Computed values

1. Ba9In4N (space group #2), neutral indium vacancy, relative to the pure elements, supercell of 28 atoms: r²SCAN+SOC (remark: doubtful: it includes the strain energy of another functional's geometry) formation energy 1.20 eV
2. MoPd2(100) surface (space group #63), d_slab = 16.4 Å: DFT-PBEsol DOS near EF (about ±0.2 eV) 0.936 states/eV per atom
3. chalcopyrite zinc silicon diphosphide (space group #122), silicon-site platinum, on 1 of 10 sublattice sites: WC theoretical maximum gap around the Fermi energy 0.630 eV, theoretical gap between the highest occupied and lowest unoccupied levels 0.026 eV; vs experimental value: ZnSiP2 (chalcopyrite, I-42d): band gap 2.13 eV (300 K, pseudodirect, undoped)
4. CdHgZn6Se8 (space group #8): AM05 (remark: doubtful: it includes the strain energy of another functional's geometry) E_form -0.51 eV/atom
5. In2AlP2As (space group Cm), neutral Al vacancy (next to 1 As and 3 P), 36-atom cell, from the pure elements: MACE-MPA-0 (machine-learned potential) formation energy 3.06 eV
6. Cd5Hg3Se2Te6 (space group #25), tellurium-site phosphorus (site 2 of 4), on 1 of 12 sublattice sites: hybrid DFT (HSE06) (remark: doubtful: it includes the strain energy of another functional's geometry) ΔE_sub 1.86 eV
7. Sr2Ti2AsSbOF2 (space group I4mm), (100) surface, 4.0 Å film: DFT-PBEsol EA 3.22 eV
8. SrMg5P4(11-20) surface (space group #164), d_slab = 8.4 Å: HISS EA 2.58 eV
9. ZrNbO4F (space group P2221), Ta substituting for Zr, 1 in 4: DFT-PBEsol ΔE_sub 3.29 eV
10. MgPtCu4 (space group #216), magnesium-site silver, on 1 of 4 sublattice sites: DFT-PBEsol ΔE_sub 1.19 eV
11. Sr2Ca2Bi2S(100) surface (space group #139), d_slab = 7.8 Å: DFT-PBEsol theoretical Eg 0.00 eV
12. HfAlC2(110) surface (space group #123), d_slab = 6.8 Å: PET-OMat-S (machine-learned potential) E_surf 1.16 J m-2
13. CaCuSb (space group #194), calcium-site strontium, on 1 of 8 sublattice sites: DFT-PBEsol ΔE_sub 0.00 eV
14. SrAu4ZnIn, (100) film, about 7 Å thick, with Cu for the outermost Au: GAM theoretical Eg 0.00 eV
15. Mg2In7(0001) surface (space group #162), d_slab = 14.4 Å: DFT-PBEsol (remark: doubtful) DOS near EF (about ±0.2 eV) 0.405 states/eV per atom
16. Hf3Ti4N7 (space group #166): GAM DOS near EF (about ±0.4 eV) 0.385 states/eV per atom